First-principles data

Sr$_{2}$PtTeO$_{6}$ (I4/m, No. 87) | GGA-PBEsol | theoretical energy gap 0.21 eV
TiS$_{2}$ (titanium sulfide) (P$\bar{3}$m1, No. 164) | PBE+D3(BJ) | density of states within about 0.2 eV of the Fermi energy 0.176 states/eV per atom | mean carrier speed at the Fermi energy 3.338 10⁵ m/s | G$_{Hill}$ 36.33 GPa | E$_{VRH}$ 86.84 GPa | total energy with respect to the Fd$\bar{3}$m structure -19.29 meV atom⁻¹ | ν$_{VRH}$ 0.195